Calculated properties

[PBEsol] Sc₂InN₃ (space group P3̄m1, no. 164) (remark: doubtful: it includes the strain energy of another functional's geometry): energy relative to the C2/m ordering with 44% unlike pairs = -5.219 meV/atom